Relaxed structures from a DFT study of an ordered monolayer of the phosphonic acid C6H7O3P (R-PO(OH)2 → RPO3H* + ½ H2, R = phenyl) on bare Ag(111)

They can include metastable forms, forms that only their symmetry keeps from distorting, and reference structures, such as a clean host or a free molecule. Many lattices were held, and may come from another functional. Learned potentials proposed many of the starting structures, and made any amorphous part.

A slab (24 Ag, 12 C, 12 H, 6 O and 2 P atoms), relaxed in rev-vdW-DF2 with the first 12 atoms held:
56
Lattice="-8.6477 0 0 0 -4.9927 0 0 0 36" pbc="T T F"
Ag -5.765 -3.328 1
Ag -2.882 -3.328 1
Ag 0 -3.328 1
Ag -7.206 -0.832 1
Ag -4.324 -0.832 1
Ag -1.441 -0.832 1
Ag -7.206 -4.161 3.354
Ag -4.324 -4.161 3.354
Ag -1.441 -4.161 3.354
Ag -5.765 -1.664 3.354
Ag -2.883 -1.664 3.354
Ag 0 -1.664 3.354
Ag -7.205 -2.507 5.745
Ag -4.327 -2.507 5.727
Ag -1.437 -2.52 5.721
Ag -8.645 -0.011 5.727
Ag -5.767 -0.011 5.745
Ag -2.888 -0.024 5.721
Ag -2.871 -3.376 8.021
Ag -1.454 -0.88 8.021
Ag -5.774 -3.358 8.067
Ag -8.639 -3.342 8.087
Ag -7.199 -0.861 8.067
Ag -4.334 -0.846 8.087
O -5.519 -3.042 10.237
O -7.456 -0.543 10.237
O -2.947 -3.38 10.306
O -1.38 -0.883 10.307
O -0.369 -3.57 10.604
H -1.363 -3.334 10.597
O -3.959 -1.074 10.603
H -2.964 -0.838 10.596
P -4.192 -2.652 10.846
P -0.135 -0.155 10.846
H -5.668 -4.56 12.407
H -7.313 -2.069 12.404
C -4.28 -2.914 12.621
C -0.047 -0.418 12.621
C -5.083 -3.958 13.109
H -1.413 -3.806 13.14
C -7.895 -1.466 13.107
H -2.906 -1.315 13.136
C -0.798 -4.631 13.511
C -3.525 -2.136 13.509
C -5.124 -4.216 14.48
C -7.856 -1.728 14.477
H -7.236 -2.545 14.85
C -0.751 -4.896 14.881
C -3.574 -2.397 14.879
H -5.748 -0.037 14.855
C -4.371 -3.437 15.364
C -8.606 -0.948 15.363
H -1.333 -4.276 15.567
H -2.989 -1.778 15.564
H -4.41 -3.64 16.437
H -8.569 -1.156 16.436

A slab (24 Ag, 12 C, 12 H, 6 O and 2 P atoms), relaxed in rev-vdW-DF2 with the first 12 atoms held:
56
Lattice="-1.4413 7.4891 0 -5.7651 0 0 0 0 36" pbc="T T F"
Ag -5.765 1.664 1
Ag -2.882 1.664 1
Ag -4.324 4.161 1
Ag -1.441 4.161 1
Ag -5.765 6.657 1
Ag -2.882 6.657 1
Ag -4.324 0.832 3.354
Ag -1.441 0.832 3.354
Ag -5.765 3.329 3.354
Ag -2.883 3.329 3.354
Ag -4.324 5.825 3.354
Ag -1.441 5.825 3.354
Ag -5.734 0.029 5.718
Ag -2.851 0.041 5.722
Ag -4.304 2.534 5.732
Ag -1.428 2.534 5.713
Ag -5.743 5.023 5.722
Ag -2.865 5.026 5.733
Ag -5.749 1.694 8.008
Ag -1.416 4.208 8.049
Ag -5.732 6.695 8.035
Ag -2.839 6.709 8.049
Ag -2.88 1.686 8.076
Ag -4.305 4.179 8.075
O -0.415 1.735 10.155
O -5.309 6.663 10.203
O -1.372 4.138 10.395
O -4.34 4.274 10.432
O -2.8 6.287 10.441
O -2.9 2.133 10.543
H -2.134 5.511 10.519
H -3.554 2.923 10.591
P -1.399 2.666 10.83
P -4.277 5.752 10.836
H -4.959 1.601 12.352
C -1.139 2.514 12.603
C -4.37 5.943 12.622
H -6.386 5.166 12.71
H -2.396 6.805 12.838
C -5.697 1.971 13.07
H -3.059 3.365 13.159
C -5.55 5.572 13.283
C -3.303 6.483 13.354
C -2.111 2.951 13.515
C -5.46 1.889 14.444
C -5.652 5.718 14.665
C -3.412 6.625 14.738
H -4.521 1.459 14.802
C -1.87 2.86 14.886
H -6.571 5.418 15.17
C -0.659 2.339 15.35
H -2.581 7.056 15.3
C -4.581 6.239 15.395
H -2.631 3.206 15.591
H -0.47 2.275 16.425
H -4.662 6.352 16.48

A slab (24 Ag, 12 C, 12 H, 6 O and 2 P atoms), relaxed in rev-vdW-DF2 with the first 12 atoms held:
56
Lattice="-8.6477 0 0 0 -4.9927 0 0 0 36" pbc="T T F"
Ag -5.765 -3.328 1
Ag -2.882 -3.328 1
Ag 0 -3.328 1
Ag -7.206 -0.832 1
Ag -4.324 -0.832 1
Ag -1.441 -0.832 1
Ag -7.206 -4.161 3.354
Ag -4.324 -4.161 3.354
Ag -1.441 -4.161 3.354
Ag -5.765 -1.664 3.354
Ag -2.883 -1.664 3.354
Ag 0 -1.664 3.354
Ag -7.215 -2.512 5.739
Ag -4.321 -2.514 5.719
Ag -1.432 -2.509 5.736
Ag -5.768 -0.025 5.72
Ag -2.879 -0.021 5.725
Ag 0 -0.003 5.754
Ag -5.765 -3.353 8.013
Ag -2.897 -3.346 8.02
Ag -8.626 -3.336 8.112
Ag -7.209 -0.862 8.07
Ag -4.31 -0.859 8.075
Ag -1.457 -0.867 8.079
O -5.616 -3.643 10.219
O -2.792 -3.579 10.2
O -0.228 -3.173 10.37
O -7.214 -0.697 10.392
O -1.19 -0.533 10.478
H -0.199 -0.748 10.556
H -5.032 -1.985 10.659
O -4.739 -1.021 10.673
P -1.457 -3.957 10.814
P -5.961 -4.968 10.892
H -7.348 -2.891 12.239
H -2.926 -2.16 12.504
C -6.057 -4.583 12.645
C -1.666 -3.911 12.603
C -6.83 -3.467 13.013
H -0.46 -0.674 13.003
C -2.461 -2.899 13.163
H -4.777 -1.188 13.333
C -1.067 -4.866 13.435
C -5.383 -0.329 13.623
C -6.941 -3.117 14.357
C -2.648 -2.847 14.544
H -7.551 -2.257 14.643
C -1.253 -4.805 14.816
C -5.493 -4.957 14.966
H -3.267 -2.06 14.978
C -6.273 -3.86 15.334
C -2.043 -3.797 15.371
H -0.784 -0.561 15.459
H -4.964 -0.54 15.73
H -6.36 -3.579 16.388
H -2.195 -3.754 16.454

A slab (28 Ag, 12 C, 12 H, 6 O and 2 P atoms), relaxed in rev-vdW-DF2 with the first 14 atoms held:
60
Lattice="-10.089 -2.4964 0 0 -4.9927 0 0 0 36" pbc="T T F"
Ag -7.206 -5.825 1
Ag -4.324 -5.825 1
Ag -8.648 -3.328 1
Ag -5.765 -3.328 1
Ag -2.882 -3.328 1
Ag 0 -3.328 1
Ag -1.441 -0.832 1
Ag -8.648 -6.657 3.354
Ag -7.206 -4.161 3.354
Ag -4.324 -4.161 3.354
Ag -1.441 -4.161 3.354
Ag -5.765 -1.664 3.354
Ag -2.883 -1.664 3.354
Ag 0 -1.664 3.354
Ag -8.679 -5.013 5.724
Ag -5.8 -4.993 5.726
Ag -2.895 -5.008 5.705
Ag -7.231 -2.499 5.736
Ag -4.347 -2.516 5.723
Ag -1.478 -2.52 5.741
Ag -0.023 -0.023 5.727
Ag -4.354 -5.872 7.998
Ag -8.664 -3.319 8.034
Ag -7.237 -5.802 8.108
Ag -2.911 -3.365 8.1
Ag -0.043 -3.38 8.057
Ag -5.815 -3.3 8.079
Ag -1.48 -0.89 8.078
O -3.654 -4.854 9.969
O -8.551 -3.934 10.182
O -0.295 -3.28 10.405
O -5.512 -3.123 10.429
H -0.664 -4.885 10.649
O -0.93 -0.867 10.57
O -5.971 -5.568 10.802
P -4.844 -4.431 10.845
H -5.675 -1.548 10.759
P -9.823 -4.425 10.851
H -2.802 -0.895 12.289
C -4.275 -4.322 12.549
H -8.082 -2.842 12.498
C -9.561 -4.412 12.63
C -3.268 -5.193 12.994
H -0.901 -3.489 13.054
H -5.62 -2.715 13.088
C -8.639 -3.501 13.17
C -4.85 -3.406 13.441
C -0.185 -2.777 13.474
C -2.853 -5.155 14.326
C -8.44 -3.451 14.549
H -2.067 -0.842 14.665
C -4.43 -3.371 14.771
C -10.061 -5.226 14.853
H -7.73 -2.735 14.969
C -3.438 -4.248 15.215
C -9.148 -4.314 15.39
H -0.52 -3.412 15.507
H -4.873 -2.646 15.46
H -3.113 -4.219 16.258
H -8.986 -4.276 16.47

A slab (28 Ag, 12 C, 12 H, 6 O and 2 P atoms), relaxed in rev-vdW-DF2 with the first 14 atoms held:
60
Lattice="-10.089 -2.4964 0 0 -4.9927 0 0 0 36" pbc="T T F"
Ag -7.206 -5.825 1
Ag -4.324 -5.825 1
Ag -8.648 -3.328 1
Ag -5.765 -3.328 1
Ag -2.882 -3.328 1
Ag 0 -3.328 1
Ag -1.441 -0.832 1
Ag -8.648 -6.657 3.354
Ag -7.206 -4.161 3.354
Ag -4.324 -4.161 3.354
Ag -1.441 -4.161 3.354
Ag -5.765 -1.664 3.354
Ag -2.883 -1.664 3.354
Ag 0 -1.664 3.354
Ag -8.666 -4.99 5.733
Ag -5.788 -5.009 5.719
Ag -2.901 -5.013 5.72
Ag -7.236 -2.497 5.733
Ag -4.354 -2.518 5.736
Ag -1.473 -2.526 5.726
Ag -0.034 -0.031 5.712
Ag -4.349 -5.879 8.03
Ag -0.039 -3.335 8.004
Ag -7.25 -5.81 8.081
Ag -2.921 -3.395 8.107
Ag -8.688 -3.342 8.099
Ag -5.819 -3.32 8.056
Ag -1.501 -0.906 8.065
O -9.431 -6.863 9.971
O -4.25 -5.276 10.179
O -6.076 -3.427 10.393
O -1.201 -1.108 10.419
O -6.717 -5.836 10.585
H -6.45 -1.817 10.659
P -0.531 -4.796 10.843
O -1.655 -3.656 10.811
H -1.36 -2.685 10.756
P -5.517 -4.776 10.851
H -8.62 -5.81 12.319
C -10.053 -7.418 12.547
H -3.7 -1.274 12.509
C -5.245 -4.762 12.628
C -9.071 -6.527 13.01
H -6.739 -3.245 13.038
H -1.266 -1.582 13.053
C -4.283 -5.624 13.175
C -0.518 -0.875 13.42
C -5.992 -3.92 13.464
C -8.663 -6.576 14.344
C -4.074 -5.645 14.554
H -7.896 -5.881 14.697
C -5.77 -3.938 14.842
C -0.103 -0.921 14.751
H -3.329 -1.328 14.98
C -9.226 -2.521 15.214
C -4.815 -4.801 15.387
H -0.525 -1.672 15.425
H -6.342 -3.27 15.489
H -8.904 -2.559 16.259
H -4.644 -4.813 16.466

A slab (28 Ag, 12 C, 12 H, 6 O and 2 P atoms), relaxed in rev-vdW-DF2 with the first 14 atoms held:
60
Lattice="-10.089 -2.4964 0 0 -4.9927 0 0 0 36" pbc="T T F"
Ag -7.206 -5.825 1
Ag -4.324 -5.825 1
Ag -8.648 -3.328 1
Ag -5.765 -3.328 1
Ag -2.882 -3.328 1
Ag 0 -3.328 1
Ag -1.441 -0.832 1
Ag -8.648 -6.657 3.354
Ag -7.206 -4.161 3.354
Ag -4.324 -4.161 3.354
Ag -1.441 -4.161 3.354
Ag -5.765 -1.664 3.354
Ag -2.883 -1.664 3.354
Ag 0 -1.664 3.354
Ag -8.671 -5.01 5.734
Ag -5.801 -4.998 5.731
Ag -2.904 -5.013 5.711
Ag -7.235 -2.514 5.734
Ag -4.358 -2.507 5.714
Ag -1.449 -2.507 5.7
Ag -0.031 -0.019 5.736
Ag -4.369 -5.806 8.025
Ag -2.893 -3.384 7.985
Ag -7.234 -5.82 8.055
Ag -8.697 -3.37 8.065
Ag -0.044 -3.377 8.082
Ag -5.799 -3.311 8.101
Ag -1.474 -0.879 8.1
O -2.375 -2.48 10.044
O -7.225 -6.299 10.232
O -4.243 -5.719 10.354
O -9.012 -3.194 10.36
H -4.488 -4.151 10.616
O -4.787 -3.179 10.562
O -9.681 -5.786 10.736
H -9.401 -4.814 10.73
P -3.643 -2.059 10.79
P -8.479 -6.85 10.893
H -6.766 -3.676 12.293
H -1.791 -3.568 12.417
C -3.314 -2.036 12.555
C -8.145 -2.042 12.651
H -4.779 -5.493 12.979
C -7.224 -3.027 13.046
C -2.361 -2.918 13.088
H -9.434 -5.423 13.305
C -4.034 -1.181 13.402
C -8.724 -6.195 13.611
C -6.884 -3.159 14.39
C -2.142 -2.95 14.466
H -6.162 -3.921 14.694
C -3.799 -1.208 14.776
H -1.411 -3.648 14.88
C -8.382 -6.338 14.958
C -7.462 -2.32 15.348
C -2.859 -2.095 15.308
H -4.353 -5.529 15.436
H -8.828 -5.672 15.701
H -7.188 -2.423 16.401
H -2.682 -2.12 16.387

A slab (28 Ag, 12 C, 12 H, 6 O and 2 P atoms), relaxed in rev-vdW-DF2 with the first 14 atoms held:
60
Lattice="-10.089 -2.4964 0 0 -4.9927 0 0 0 36" pbc="T T F"
Ag -7.206 -5.825 1
Ag -4.324 -5.825 1
Ag -8.648 -3.328 1
Ag -5.765 -3.328 1
Ag -2.882 -3.328 1
Ag 0 -3.328 1
Ag -1.441 -0.832 1
Ag -8.648 -6.657 3.354
Ag -7.206 -4.161 3.354
Ag -4.324 -4.161 3.354
Ag -1.441 -4.161 3.354
Ag -5.765 -1.664 3.354
Ag -2.883 -1.664 3.354
Ag 0 -1.664 3.354
Ag -8.665 -5.008 5.679
Ag -5.792 -5.011 5.724
Ag -7.227 -2.517 5.73
Ag -1.494 -2.494 5.721
Ag -0.044 -0.03 5.715
Ag -2.905 -5.014 5.757
Ag -4.352 -2.526 5.751
Ag -0.01 -3.36 7.94
Ag -7.266 -5.865 8.042
Ag -4.382 -5.862 8.089
Ag -8.69 -3.351 8.054
Ag -5.815 -3.362 8.086
Ag -2.963 -3.345 8.098
Ag -1.513 -0.833 8.153
O -0.499 -2.052 9.92
O -1.975 -4.181 10.065
O -7.506 -5.463 10.313
O -5.731 -3.579 10.417
O -5.054 -5.986 10.81
P -0.979 -3.249 10.761
H -5.345 -1.963 10.792
H -8.896 -6.103 10.914
P -6.236 -4.91 10.974
O -9.757 -6.569 11.177
H -3.266 -4.201 12.284
C -1.719 -2.691 12.301
H -7.97 -3.095 12.376
H -0.32 -1.059 12.546
C -6.568 -4.717 12.729
C -2.822 -3.37 12.84
C -1.149 -1.612 12.993
C -7.494 -3.736 13.124
H -5.24 -1.303 13.381
C -5.966 -5.54 13.688
C -3.33 -2.987 14.083
C -1.662 -1.235 14.234
C -7.81 -3.585 14.473
H -4.184 -3.522 14.506
H -8.526 -2.818 14.776
C -2.744 -1.928 14.783
H -1.228 -0.384 14.765
C -6.289 -5.383 15.037
C -7.209 -4.409 15.43
H -5.821 -6.032 15.783
H -3.143 -1.63 15.757
H -7.461 -4.29 16.487

A slab (28 Ag, 12 C, 12 H, 6 O and 2 P atoms), relaxed in rev-vdW-DF2 with the first 14 atoms held:
60
Lattice="-10.089 -2.4964 0 0 -4.9927 0 0 0 36" pbc="T T F"
Ag -7.206 -5.825 1
Ag -4.324 -5.825 1
Ag -8.648 -3.328 1
Ag -5.765 -3.328 1
Ag -2.882 -3.328 1
Ag 0 -3.328 1
Ag -1.441 -0.832 1
Ag -8.648 -6.657 3.354
Ag -7.206 -4.161 3.354
Ag -4.324 -4.161 3.354
Ag -1.441 -4.161 3.354
Ag -5.765 -1.664 3.354
Ag -2.883 -1.664 3.354
Ag 0 -1.664 3.354
Ag -5.8 -5.011 5.71
Ag -2.899 -4.989 5.727
Ag -7.241 -2.517 5.725
Ag -4.35 -2.507 5.707
Ag -1.459 -2.503 5.722
Ag -0.029 -0.018 5.75
Ag -8.676 -5.009 5.751
Ag -4.363 -5.834 8.049
Ag -7.212 -5.849 8.055
Ag -8.675 -3.361 8.091
Ag -5.767 -3.355 8.056
Ag -2.944 -3.355 8.073
Ag -0.017 -3.346 8.072
Ag -1.473 -0.815 8.079
O -2.471 -1.894 9.93
O -0.484 -3.484 10.234
O -6.803 -6.191 10.304
O -8.581 -3.102 10.383
H -6.424 -4.557 10.707
O -6.114 -3.595 10.696
H -3.396 -4.607 10.785
P -7.285 -2.511 10.937
P -1.442 -2.509 10.922
H -9.941 -3.494 11.2
O -0.653 -1.377 11.696
C -3.22 -4.395 11.843
C -2.333 -3.377 12.22
H -9.013 -5.762 12.407
H -4.535 -5.972 12.502
C -7.419 -2.213 12.701
C -3.859 -5.168 12.809
C -8.354 -6.249 13.131
H -5.836 -3.571 13.287
C -2.103 -3.129 13.58
C -6.57 -2.836 13.624
H -1.423 -2.326 13.873
C -3.623 -4.924 14.165
C -8.425 -5.913 14.482
C -2.75 -3.901 14.547
H -9.14 -5.155 14.812
H -4.124 -5.536 14.92
C -6.653 -2.497 14.977
C -7.575 -6.531 15.404
H -2.568 -3.704 15.607
H -5.987 -2.984 15.694
H -7.629 -6.258 16.461

A slab (16 Ag, 6 C, 6 H, 3 O and 1 P atoms), relaxed in rev-vdW-DF2 with the first 8 atoms held:
32
Lattice="-5.7651 0 0 0 -4.9927 0 0 0 36" pbc="T T F"
Ag -2.882 -3.328 1
Ag 0 -3.328 1
Ag -4.324 -0.832 1
Ag -1.441 -0.832 1
Ag -4.324 -4.161 3.354
Ag -1.441 -4.161 3.354
Ag -2.883 -1.664 3.354
Ag 0 -1.664 3.354
Ag -5.764 -4.977 5.701
Ag -2.881 -4.97 5.724
Ag -4.332 -2.493 5.745
Ag -1.444 -2.489 5.728
Ag -1.433 -0.856 8.003
Ag -4.306 -0.822 8.048
Ag -5.752 -3.318 8.086
Ag -2.912 -3.301 8.09
O -0.647 -4.823 9.943
O -2.525 -3.092 10.409
P -1.773 -4.343 10.876
H -2.585 -1.474 10.859
O -2.858 -0.515 11.033
H -5.109 -0.306 12.139
C -1.047 -4.005 12.487
C -5.605 -4.626 12.842
H -2.594 -2.61 13.088
C -1.66 -3.104 13.371
C -5.023 -4.352 14.081
H -4.078 -4.829 14.35
C -1.069 -2.831 14.604
C -5.635 -3.454 14.96
H -1.538 -2.115 15.284
H -5.17 -3.231 15.924

A slab (16 Ag, 6 C, 6 H, 3 O and 1 P atoms), relaxed in rev-vdW-DF2 with the first 8 atoms held:
32
Lattice="-5.7651 0 0 0 -4.9927 0 0 0 36" pbc="T T F"
Ag -2.882 -3.328 1
Ag 0 -3.328 1
Ag -4.324 -0.832 1
Ag -1.441 -0.832 1
Ag -4.324 -4.161 3.354
Ag -1.441 -4.161 3.354
Ag -2.883 -1.664 3.354
Ag 0 -1.664 3.354
Ag -2.876 -4.979 5.716
Ag 0 -4.963 5.727
Ag -4.331 -2.475 5.731
Ag -1.449 -2.482 5.73
Ag -2.913 -3.287 8.026
Ag -1.418 -0.824 8.039
Ag -0.002 -3.306 8.092
Ag -4.316 -0.804 8.065
O -3.138 -3.973 10.167
O -1.233 -0.74 10.377
O -0.697 -3.306 10.637
H -0.992 -2.336 10.684
P -1.853 -4.417 10.855
H -3.989 -3.358 12.489
C -2.171 -4.519 12.622
H -0.424 -0.738 13.038
C -3.305 -3.889 13.157
C -1.302 -0.241 13.46
C -3.561 -3.97 14.527
C -1.568 -0.323 14.827
H -4.448 -3.484 14.941
C -2.694 -4.682 15.36
H -0.897 -0.89 15.477
H -2.902 -4.751 16.431

A slab (16 Ag, 6 C, 6 H, 3 O and 1 P atoms), relaxed in rev-vdW-DF2 with the first 8 atoms held:
32
Lattice="2.8826 4.9927 0 -2.8826 4.9927 0 0 0 36" pbc="T T F"
Ag 0 1.664 1
Ag -1.441 4.161 1
Ag 1.441 4.161 1
Ag 0 6.657 1
Ag 0 3.329 3.354
Ag -1.441 5.825 3.354
Ag 1.441 5.825 3.354
Ag 0 8.321 3.354
Ag 1.445 2.507 5.713
Ag 0.013 4.991 5.705
Ag 2.872 4.989 5.697
Ag 1.437 7.493 5.671
Ag 0.022 1.675 7.98
Ag -1.443 4.184 8.007
Ag -0.025 6.661 8.021
Ag 1.441 4.149 8.103
O 1.456 6.953 9.857
O 1.416 4.401 10.442
P 1.705 5.823 10.875
O 0.398 0.896 11.264
H 0.764 1.808 11.267
H -1.912 3.391 12.016
C 0.784 6.249 12.362
C 0.601 7.603 12.686
H 0.375 4.203 12.924
C 0.258 5.254 13.197
C -0.082 7.95 13.853
H -0.225 9.005 14.098
C -0.425 5.608 14.361
C -0.592 6.955 14.691
H -0.837 4.827 15.005
H -1.133 7.232 15.6
